First-principles data

crystal & symmetry & case & functional & remark & energy of H2O's fragments side by side by a learned potential, which relaxed the structures [eV] \\
\hline
BaPt2Al & Pmmn & (0 0 1) surface & PET-MAD, on structures that it relaxed and DFT didn't & on (001), O next to Ba, H to Pt & -1.52 \\